First-principles data

## the gas-phase dissociation BOF2 → BOF + F
B2GP-PLYP-D3(BJ)//ωB97X-D3(BJ) results
remark: not checked against measurements
bond dissociation energy at 0 K: 3.07 eV

## Ru(0001), with a quarter layer of O in hcp hollows (2×2), O atom (bonded to 3 Ru of the surface) of adsorbed atomic O, coverage 0.99 per nm²
RPBE ΔSCF on r2SCAN+rVV10 geometries results
remark: a bond of the surface opens
core-level O 1s binding energy (from the Fermi level, calibrated to one measured line): 530.18 eV

## otherwise bare In0.5Ga0.5P(110), reaction CH3* + H* → CH4(g) (recombinative desorption) at two bonded surface atoms (Ga-CH3 and P-H), surface supercell of 1.36 nm²
ωB97M-V//r2SCAN+rVV10 results
remark: not checked against measurements; one random arrangement of the alloy
reaction energy (to the separated products): 0.12 eV
reaction energy (to the adsorbed products, before desorption): -0.09 eV
desorption energy of the gaseous product: 0.21 eV

## production of NCO⁻ plus GeCl3 by dissociative attachment of a free electron to vapor-phase GeCl3(NCO)
B2GP-PLYP-D3(BJ)//ωB97X-D3(BJ) results
remark: not checked against measurements
thermochemical threshold energy at 0 K: 0.44 eV

## a 4-atom Mo cluster on bare ZrN(100), lowest heaped or upright form
r2SCAN+rVV10 results
shortest Mo-Mo distance within the cluster: 2.28 Å
shortest distance to a surface N atom: 2.09 Å
net Bader charge on the cluster: -0.88 e
net Hirshfeld spin moment on the cluster: 2.6 μB
adhesion energy against the free cluster frozen in this shape (positive if bound): 8.08 eV

## NiAs-type NiBi, grain-boundary-free, perfectly rough surfaces (p = 0), orientationally averaged
PBEsol + a Boltzmann size-effect model results
remark: not checked against measurements; its bulk resistivity comes from a calculation that missed its lab check
square-wire resistivity at 295 K (5 nm wide): 27.7 μΩ cm
square-wire resistivity at 295 K (10 nm wide): 18.6 μΩ cm
square-wire resistivity at 295 K (20 nm wide): 13.9 μΩ cm
square-wire resistivity at 295 K (50 nm wide): 11.2 μΩ cm

## amorphous In-Zn oxide (In:Zn = 1:2), O atom (bonded to 2 In and 2 Zn; 3.04 Å from the defect) at interstitial H (charge -1; as H on metal; nearest metals Zn at 1.7 Å, Zn at 1.8 Å, In at 2.1 Å, Zn at 3.1 Å and Zn at 3.7 Å)
DFT-r2SCAN results
remark: such values missed their lab check; a learned potential made the glass; usually not the lowest form at this charge
quadrupole coupling C_Q of ¹⁷O: 3.42 MHz
field-gradient asymmetry η: 0.67

## β-Si3N4 (P63/m), C on N's site next to interstitial H, charge -1, spin 1/2, on the N site with 3 Si at a mean 1.74 Å, about Cs symmetry, nucleus: Si with 4 N at 1.70 to 1.73 Å, 3.12 Å from the atom with the most spin
r2SCAN on HSE06 geometries results
remark: this charge is never the stable one; the isotropic part lacks core polarization
isotropic ²⁹Si hyperfine coupling a: -134 MHz
axial ²⁹Si hyperfine coupling b (A∥ = a + 2b): -6.10 MHz

## gaseous H2O2, name: hydrogen peroxide
CCSD(T)//ωB97X-D3(BJ) results
vertical ionization energy: 11.58 eV
adiabatic ionization energy: 10.59 eV

## hydroxylated α-Al2O3(0001), with 15.3 bridging OH per nm², C atom (in C3H8HfN; bonded to 2 H, N and C) of the adsorbed product of the step O-H* + (O)2Hf(NEtMe)2* → (O)3Hf(NEtMe)* + HNEtMe (earlier: Hf(NEtMe)4 binds at O-H and loses NEtMe as HNEtMe, then the grafted group loses NEtMe as HNEtMe to another O-H), coverage 0.73 per nm²
PBEsol ΔSCF on r2SCAN+rVV10 geometries results
remark: its lab check passed, but had no case like this; the product may have lower forms
core-level C 1s binding energy (from the vacuum level of the adsorbate-free surface, calibrated to one measured line): 289.81 eV

## gas-phase reaction Lu(NMe2)3 → Lu(NMe2)2 + NMe2
CCSD(T)//PBE0-D3(BJ) results
remark: not checked against measurements
bond dissociation enthalpy at 298 K: 340.9 kJ/mol

## the gas-phase dissociative ionization e⁻ + Ta(NtBu)Cl → TaCl⁺ + NtBu + 2 e⁻
ωB97M-V//ωB97X-D3(BJ) results
remark: not checked against measurements; spin-contaminated
thermochemical threshold energy at 0 K: 13.37 eV

## Si(111), with one H on each top Si atom, ordered monolayer of the alkyne C10H18 (Si-H* + R-C≡CH → Si-CH=CHR*, R = octyl), 3.13 molecules per nm², 2 per cell
rev-vdW-DF2 results
remark: this kind of calculation missed its lab check; such changes were mostly too negative
change in work function on coating (the step in the vacuum level, with no band bending): -0.91 eV

## a-Ga-Zn-O (cation ratio Ga:Zn = 2:1), O atom (bonded to 2 Ga and 1 Zn; 2.56 Å from the defect) at an O vacancy (charge +2; the missing O was bonded to 3 Ga; nearest metals Ga at 2.4 Å, Ga at 2.5 Å, Ga at 2.6 Å, Ga at 2.8 Å and Zn at 3.0 Å)
HSE06 on r2SCAN geometries results
remark: such values missed their lab check; a learned potential made the glass; includes a lasting rearrangement of the glass
quadrupole coupling C_Q of ¹⁷O: 5.49 MHz

## ruthenium silicide RuSi (Pm-3m), freestanding 0.82 nm thick membrane with (110) surface orientation, made, thickness of 4 atomic planes
DFT-r2SCAN results
relaxed interlayer spacing (layers 1 and 2 from the top): 2.033 Å
relaxed interlayer spacing (layers 2 and 3 from the top): 2.049 Å
relaxed interlayer spacing (layers 3 and 4 from the top): 2.033 Å

## TiO2 in the rutile structure with Si occupying 1 of the Ti sites in 8 formula units, (110)-oriented film under -2% epitaxial strain, C2/m symmetry, axes of the ideal rutile cell, a ≤ b
PBEsol on r2SCAN+rVV10 geometries results
remark: not checked against measurements; for one orientation of the dopants
mean Born effective charge of Ti along a: 5.64 e
mean Born effective charge of Ti along b: 5.64 e
mean Born effective charge of Ti along c: 7.01 e
mean Born effective charge of Si along a: 4.65 e
mean Born effective charge of Si along b: 4.65 e
mean Born effective charge of Si along c: 5.27 e

## Zr(NEtMe)4 adsorbed on Si0.5Ge0.5(100)-(2×1), with one H on each dimer atom, coverage 0.41 × 10¹⁴ cm⁻², molecular state
rev-vdW-DF2//r2SCAN+rVV10 results
remark: not checked against measurements; one random arrangement of the alloy
adsorption energy (negative if bound): -0.69 eV

## vacant N site near the interface of Si3N4 on both polar faces of Al0.25Ga0.75N, a-Si3N4/Al0.25Ga0.75N(000-1) N-face, interface 2, 2.3 Å into the a-Si3N4, site bonded to 3 Si
DFT-HSE06 results
remark: one site in one model; the defect moves or rebonds away from this site
net spin moment (charge state +1): 0.00 μB
shortest distance across the vacancy, Si-Si (charge state +1): 2.90 Å

## gaseous PH2(OSiMe3), name: (trimethylsiloxy)phosphine
binary-encounter-Bethe (BEB) theory on Hartree-Fock orbitals with an ωB97M-V threshold results
remark: not checked against measurements
electron-impact ionization rate coefficient (Maxwellian electrons, kT = 2 eV): 3.4e-16 m³/s
electron-impact ionization rate coefficient (Maxwellian electrons, kT = 3 eV): 2.9e-15 m³/s
electron-impact ionization rate coefficient (Maxwellian electrons, kT = 5 eV): 2e-14 m³/s
electron-impact ionization rate coefficient (Maxwellian electrons, kT = 10 eV): 1.1e-13 m³/s

## periodic (110) heterostructure of alternating SrTiO3 and BaZrO3 perovskite layers, alternating 2 and 2 cation planes, zero stress
r2SCAN+rVV10 results
remark: not checked against measurements
energy relative to 0.5 perovskite SrTiO3 + 0.5 perovskite BaZrO3: 145.1 meV per formula unit

## vapor-phase MoCl(NH2) splitting into neutral MoCl and NH2 fragments
CCSD(T)//ωB97X-D3(BJ) results
remark: not checked against measurements
bond dissociation energy at 0 K: 3.45 eV

## intermetallic TiAl3 (I4/mmm), V_Ti–Cl complex
DFT-r2SCAN results
remark: not checked against measurements
log10 of the vacancies per host atom needed to trap half of the Cl (100 °C): -45.7
log10 of the vacancies per host atom needed to trap half of the Cl (400 °C): -25.8
log10 of the vacancies per host atom needed to trap half of the Cl (800 °C): -16.6

## MeOH adsorbed on bare Rh(111), coverage 1.01 per nm², intact
RPBE results
shortest bond from adsorbate O to surface Rh: 2.43 Å

## polar orthorhombic (Pca21) ZrO2 with Y on 6.25% of the cation sites and compensating vacancies on 1.56% of the O sites, (111) thin film, in-plane biaxial strain -2%, one Zr30Y2O63 quasirandom supercell, homogeneous ferroelectric switching with the path passing through the tetragonal polymorph
r2SCAN+rVV10 results
volume per cation site (at the transition state): 33.69 Å³
calculated band gap (at the transition state): 4.0 eV

## perovskite-phase SrTiO3 with La occupying 2 of the Sr sites and Al occupying 2 of the Ti sites in 8 formula units, SG Cm, 1 SQS, stress = 0, pseudocubic a ≤ b ≤ c
DFT-PBEsol results
remark: the same calculation in PBEsol on the r2SCAN+rVV10 structure missed its lab check
optical permittivity along a: 5.77
optical permittivity along b: 5.73
optical permittivity along c: 5.73

## gaseous InOI⁺, doublet, rearranged, cation of: iodooxoindium
ωB97X-D3(BJ) results
In-O distance: 2.301 Å
In-I distance: 4.141 Å
I-In-O angle: 2 degrees

## a single Au adatom on bare TiN(111), ending in Ti
transition-state theory on r2SCAN+rVV10 with rev-vdW-DF2's prefactor results
remark: this method missed its lab check on barriers; the program warned about an electronic state; the slab's magnetism may be an artefact
rate per path of hopping in the easiest direction (25 °C): 4.8e+09 s⁻¹
rate per path of hopping in the easiest direction (100 °C): 1.4e+10 s⁻¹
rate per path of hopping in the easiest direction (250 °C): 4.9e+10 s⁻¹

## O-deficient t-Hf0.5Zr0.5O2 (P42/nmc) with 1.56% of O sites vacant and uncompensated, Hf16Zr16O63 SQS supercell, one configuration, matched to the polar phase's (111) plane at 0% biaxial strain, own lowest-energy orientation
r2SCAN+rVV10 results
remark: not checked against measurements
mean optical permittivity: 5.11

## the gas-phase dissociation n-C3F7I → CF3CFCF2I + F, parent molecule: heptafluoro-1-iodopropane
PBE0-D3(BJ)//ωB97X-D3(BJ) results
remark: not checked against measurements
bond dissociation energy at 0 K: 4.69 eV

## amorphous mixed oxide of indium, gallium and zinc in the atomic proportions 2:1:1, In atom (bonded to 5 O; 3.04 Å from the defect) at an O vacancy holding one H (charge -1; as H on metal; the missing O was bonded to 1 In and 2 Ga; nearest metals Ga at 1.8 Å, In at 2.1 Å, Ga at 2.7 Å, In at 3.2 Å and Zn at 3.3 Å)
DFT-r2SCAN results
remark: not checked against measurements; a learned potential made the glass; it may ionize in a larger cell; metals trap two of the electrons, and in HSE06 such forms are almost never as stable as charge +1; includes a lasting rearrangement of the glass; without the cell's charged background, about 0.2 eV higher per unit of positive charge; with the core hole its sign may differ
initial-state In 1s binding-energy shift (relative to its element's mean in the defect-free film): 0.18 eV
initial-state In 1s binding-energy shift (relative to the same atom without the defect): 0.02 eV

## θ-TaN (P-6m2), V_{Ta}-mediated Ge_{Ta} diffusion, path: the lowest for long-range travel within one plane
RPBE results
remark: a rival form or path lies close; not checked against measurements
migration volume (positive if pressure raises the barrier): 3.9 Å³
slope of the migration barrier with tensile biaxial strain in the (001) plane: -131 meV/%
slope of the migration barrier with tensile strain under uniaxial stress along [100] (minimum over orientations): -69 meV/%
slope of the migration barrier with tensile strain under uniaxial stress along [100] (maximum over orientations): -1 meV/%

## tin substituted for niobium at the 180° domain wall on the (11-20) plane of LiNbO3 (space group R3c), on the Y wall with the defect in charge state -1 at (0.5, 0.5, 0.5) of the paraelectric parent's rhombohedral cell, one defect every 82 Å² of wall
PBEsol on r2SCAN+rVV10 geometries results
remark: not checked against measurements; uncorrected for its images' field, which can attract the wall
barrier for the wall to step through the defect (easier direction): 0.113 eV
barrier for the wall to step through the defect (harder direction): 0.113 eV
highest overall climb for the wall to pass the defect (easier direction): 0.309 eV
highest overall climb for the wall to pass the defect (harder direction): 0.310 eV